cubic BaCaMgAl (F-43m) by r2SCAN → reflectance (450 nm) 60 %, reflectance (550 nm) 63 %, reflectance (633 nm) 57 %, reflectance (650 nm) 57 %
orthorhombic Y3Mg2RhIr2Zn (Amm2) by r2SCAN → reflectance (450 nm) 58 %, reflectance (550 nm) 55 %, reflectance (633 nm) 56 %, reflectance (650 nm) 57 %
rhombohedral Y2PtAl6Si4 (R-3m) by r2SCAN → reflectance (450 nm) 45 %, reflectance (550 nm) 53 %, reflectance (633 nm) 54 %, reflectance (650 nm) 53 %
monoclinic Sr3Cu2As4 (C2/m) by r2SCAN → reflectance (450 nm) 43 %, reflectance (550 nm) 44 %, reflectance (633 nm) 42 %, reflectance (650 nm) 42 %
tetragonal CaNiIrP2 (I-4m2) by r2SCAN → reflectance (450 nm) 40 %, reflectance (550 nm) 49 %, reflectance (633 nm) 48 %, reflectance (650 nm) 48 %
hexagonal Sc6GaSb2 (P-62m) by r2SCAN → reflectance (450 nm) 37 %, reflectance (550 nm) 42 %, reflectance (633 nm) 51 %, reflectance (650 nm) 51 %
tetragonal La2AgAu3Sn4 (P-4m2) by r2SCAN → reflectance (450 nm) 54 %, reflectance (550 nm) 55 %, reflectance (633 nm) 55 %, reflectance (650 nm) 55 %
orthorhombic La3AuN (Ima2) by r²SCAN+rVV10 → reflectance (450 nm) 42 %, reflectance (550 nm) 51 %, reflectance (633 nm) 51 %, reflectance (650 nm) 51 %
GeP2 (Pa-3) by r2SCAN → reflectance (450 nm) 50 %, reflectance (550 nm) 48 %, reflectance (633 nm) 51 %, reflectance (650 nm) 51 %
orthorhombic YRuAl (Pnma) by r2SCAN → reflectance (450 nm) 64 %, reflectance (550 nm) 59 %, reflectance (633 nm) 58 %, reflectance (650 nm) 58 %
NiAlSn (F-43m) by r2SCAN → reflectance (450 nm) 61 %, reflectance (550 nm) 39 %, reflectance (633 nm) 29 %, reflectance (650 nm) 28 %
tetragonal MgNi2RhC (P4/mmm) by r2SCAN → reflectance (450 nm) 47 %, reflectance (550 nm) 50 %, reflectance (633 nm) 52 %, reflectance (650 nm) 52 %